Mg2PtO4 (space group Imma, no. 74), -2.25% strain along [001], no Poisson relaxation by DFT (LDA) → mean nearest-neighbor separation 1.967 angstrom, shortest O–X distance (X in the first shell) 1.917 angstrom, maximum distance from O to its first-shell neighbors 2.067 angstrom